Computed values

compound, system, theory, remark, optical permittivity perpendicular to c, optical permittivity along c
wurtzite GaN with 16.7% Mg and 16.7% Hf on the cation sublattice, "(0001) film, 0% biaxial strain, one Ga32Mg8Hf8N48 SQS", r2SCAN+rVV10, this method missed its lab check, 5.57, 5.76
wurtzite ZnO with 16.7% Na and 16.7% B on the cation sublattice, "zero pressure, one Zn32Na8B8O48 SQS", HSE06, the same calculation in r2SCAN+rVV10 missed its lab check, 3.25, 3.32